AgBiI4 [P2/m] was studied in HSE06, where its volume equals 42.4 Å^3/atom.

Mn₄BaAs₃ [P4/mmm, #123] was studied in r2SCAN, where its net spin moment equals 0.00 μ_B/atom.